First-principles data

Within r2SCAN, Ga4Zn3PdLa2 in P-4m2, no. 115 is found to have a shear modulus G of 40.5 GPa, a modulus of elasticity in tension of 105 GPa, a Poisson's ratio of 0.30, a crystal density of 7.30 g/cm^3, a bulk modulus of elasticity of 85.1 GPa and a universal anisotropy index A^U of 0.42.